DFT results

We ran TPSS on rhombohedral Zr2Hf2C3N (R-3m, no. 166) and found that its density of states within about 0.2 eV of the Fermi level is 0.145 states/eV per atom.
When orthorhombic Na2SiSe3 (Cmc2_1, no. 36) (-1% biaxial strain in the (001) plane) is calculated with HSE06 hybrid DFT, the electron effective mass is 0.30 m_e.
We ran GAM on rhombohedral InGa4PAs4 (R3m, no. 160) and found that its volume is 25 Å³/atom.
When monoclinic NbSCl2 (C2, no. 5) is calculated with PBE0, the theoretical smallest direct gap is 2.551 eV.
We ran BLYP on hexagonal Zr3IrCoNiAl3 (P-6, no. 174) (+1.2% biaxial strain in the (0001) plane) and found that its density of states within about 0.2 eV of the Fermi level is 0.519 states/eV per atom.
When triclinic Sc4AsTeSe3 (P-1, no. 2) (P-1 order with 39% unlike pairs) is calculated with HSE06 hybrid DFT (remark: doubtful: it includes the strain energy of another functional's geometry), the energy relative to the Cm order is -9.855 meV/atom.
We ran DFT (PBEsol) on orthorhombic OsRhPtNi (Pmmm, no. 47) (+2.4% biaxial strain in the (010) plane) and found that its theoretical band gap is 0.0 eV.
When C13H10N4O5 (C2) (at 1.5 GPa) is calculated with DFT-LDA, the hole mass (harmonic mean over directions) is 2.670 m_e.